Simulation summary

PBEsol+DMFT predicts that a (010) slab of orthorhombic NiPt3Co4 in Immm, #71 (7.5 Å film) has a largest lasting magnetic moment of any d shell in the paramagnetic regime of 1.656 μB and a largest instantaneous d-shell magnetic moment of 1.911 μB.